compound  space group  case  functional  remark  result
densified SiO2 glass  -  reaction Si-O + HF → Si-F + H-O of one molecule with one Si-O bond, at one 1.63 Å bond picked as typical, with the attacked Si bonded to 4 O, and the leaving O to 2 Si at an angle of 131° to the bond  PBE0-D3(BJ) on r²SCAN+rVV10 geometries  barely checked against measurements; the glass is a bond-switching model; probably about 0.2 eV too low, to judge by coupled cluster on molecules; the highest of 2 saddles  reaction barrier measured from the free molecule and the empty glass 1.22 eV; ΔE‡ relative to the molecule's lowest minimum beside the bond 1.45 eV
breaking of the Ge-O bond in a cluster model of SiGe, GeH2(SiH3)-OH, on reaction with HF in the aqueous phase  -  3 further explicit waters, etchant at 1 mol/L, associative path  ωB97M-V/C-PCM//B3LYP-D4  this method missed its lab check  Gibbs energy change ΔG for forming the prereaction complex from the separated reactants at 25 °C 18.5 kJ/mol; Gibbs free energy of the first transition state (Ge-F bond formation and 4 H transfers) relative to the separated reactants at 25 °C 70.0 kJ/mol; G(adduct intermediate) − G(separated reactants) at 25 °C 4.6 kJ/mol; G_rel of the product complex (25 °C, reference: infinitely separated reactants) 4.4 kJ/mol
PtSi(011) surface reaction cyclo[CH(SiI2)CHCHCHCH]* → cyclo[CH(SiI)CHCHCHCH]* + I* (silicon termination, unit cell with b < a < c)  -  -  rev-vdW-DF2  this method missed its lab check  activation barrier relative to the adsorbed reactant 0.41 eV
gas-phase reaction NBr2 → NBr + Br  -  -  a collision-limit estimate on r²SCAN-D4//PBE0-D3(BJ)  not checked against measurements  log10 of the upper-bound first-order rate constant (s⁻¹) in the high-pressure limit at 200 °C -1.8; log10 of the upper-bound first-order rate constant (s⁻¹) in the high-pressure limit at 300 °C 1.3; log10 of the upper-bound first-order rate constant (s⁻¹) in the high-pressure limit at 400 °C 3.4
the gas-phase reaction BiH2(NCO) → BiH + HNCO  -  -  ωB97M(2)//PBE0-D3(BJ)  not checked against measurements; the products need a change of spin  one-step activation enthalpy at 298 K 156.5 kJ/mol
hexagonal Ge3Nb5  -  r2SCAN structure  r2SCAN  -  Fermi velocity averaged over the Fermi surface 2.69 ×10⁵ m/s
In-Ga-Zn oxide (amorphous, 2:1:1 metal atomic ratio)  -  12 O atoms (those within 4 Å of the defect) at interstitial H (charge -1; as H on metal; nearest metals Ga at 1.6 Å, Zn at 2.4 Å, In at 2.7 Å, In at 3.3 Å and In at 3.3 Å)  r2SCAN  not checked against measurements; a learned potential made the glass; usually not the lowest form at this charge; without the cell's charged background, about 0.2 eV higher per unit of positive charge  initial-state ⟨EB(defect) − EB(no defect)⟩ for the O 1s level of the same atoms -0.20 eV
Ta3N5  Cmcm  S on N's site, on the 8f site with 3 Ta neighbours at a mean 2.01 Å  r2SCAN  -  QTAIM charge of the S atom with the defect in the +1 charge state -1.02 e
In-Ga-Zn oxide (amorphous, 2:1:3 metal atomic ratio)  -  Zn atom (bonded to 4 O; 3.58 Å from the defect) at an O vacancy holding one H (charge -1; as H on metal; the missing O was bonded to 1 In and 2 Zn; nearest metals Zn at 1.9 Å, Zn at 2.2 Å, In at 2.4 Å, In at 2.8 Å and Zn at 3.1 Å)  LAK on r²SCAN geometries  such values missed their lab check; a learned potential made the glass; it may ionize in a larger cell; metals trap two of the electrons, and in HSE06 such forms are almost never as stable as charge +1  C_Q (e²qQ/h) of ⁶⁷Zn -24.4 MHz
In-Ga-Zn oxide (amorphous, 3:1:1 metal atomic ratio)  -  defect-free  HSE06 on r²SCAN geometries  such values missed their lab check; a learned potential made the glass  mean size of the quadrupole coupling C_Q of ⁶⁷Zn (highest of 4 quenched samples) 25.8 MHz; scatter (1σ) of the mean size of the quadrupole coupling C_Q of ⁶⁷Zn (over 4 quenched samples) 2.8 MHz; mean size of the quadrupole coupling C_Q of ⁷¹Ga (mean over 4 quenched samples) 18.0 MHz; mean size of the quadrupole coupling C_Q of ⁷¹Ga (lowest of 4 quenched samples) 16.3 MHz; mean size of the quadrupole coupling C_Q of ⁷¹Ga (highest of 4 quenched samples) 20.7 MHz; scatter (1σ) of the mean size of the quadrupole coupling C_Q of ⁷¹Ga (over 4 quenched samples) 1.9 MHz
the reaction Ni(acac)2* → Ni(CH3C(O)CHC(CH2)O)(acac)* + H* on Si-terminated NiSi2(111)  -  acac: acetylacetonate  optB88-vdW//rev-vdW-DF2  the same calculation in rev-vdW-DF2 missed its lab check; a lower path, on which other bonds change too, may exist; the barrier may be too low, as DFT didn't follow the whole path  activation barrier relative to the adsorbed reactant 1.16 eV; transition-state energy relative to the gas-phase reactant -0.81 eV
InGaZnO4 in the amorphous state  -  In atom (neighbours O at 2.06, 2.11, 2.12, 2.22 and 2.51 Å; nearest metal Ga at 2.94 Å; 5.33 Å from the defect) at an O vacancy (charge +1; the missing O was bonded to 1 In, 1 Ga and 2 Zn; nearest metals Ga at 1.9 Å, Zn at 2.0 Å, In at 2.5 Å, Zn at 2.6 Å and Zn at 3.3 Å)  HSE06 on r²SCAN geometries  not checked against measurements; a learned potential made the glass; it may ionize in a larger cell; this method's Ga and In couplings were 30 to 70% too small in two measured radicals; the isotropic part lacks core polarization; this form is never the stable one in HSE06  isotropic hyperfine interaction with the indium-115 nucleus 135 MHz; A_min(¹¹⁵In) (hyperfine principal value of smallest magnitude) 134 MHz; ¹¹⁵In A-tensor principal value (middle by absolute value) 134 MHz; principal ¹¹⁵In hyperfine coupling constant of greatest magnitude 138 MHz
the reaction Mo(Cp)* + O* → Mo(cyclo[CCHCHCHCH])* + OH* on Mo(110)  -  -  optB88-vdW//rev-vdW-DF2  this method puts whole depositions too far uphill  reaction energy for separately adsorbed reactants and products 0.83 eV
Cl atom elimination from GeF2Cl2 upon gas-phase electron capture to leave the GeF2Cl⁻ anion  -  -  CCSD(T)//ωB97X-D3(BJ)  not checked against measurements  thermodynamic threshold (T = 0 K) 0.19 eV
gaseous BiMe3  -  name: trimethylbismuth  r²SCAN-D4//ωB97X-D3(BJ)  not checked against measurements  vertical ionisation energy (VIE) 8.26 eV
Au_6 on α-Al2O3(0001) with 15.3 μ-OH per nm² (hydroxylated surface)  -  unreacted with the surface  rev-vdW-DF2  the same calculation in r2SCAN+rVV10 missed its lab check; a larger cell may hold a lower, longer shape; the flat form isn't level  energy of the heaped or upright form less the flat-lying form 0.03 eV